| Crystal | Space group | System | Theory | Surface energy [J/m2] |
|---|---|---|---|---|
| Pd5Se4 | I4/m | (100) surface | r2SCAN | 0.44 |